First-principles data

Q: What does r2SCAN give for Li3CuZr2S6 (C2/m)?
A: The electron band mass is 0.78 m0.

Task: estimate the r²SCAN+rVV10 result for Bi4CdS7 (Cm).
Answer: electron band mass 0.29 m0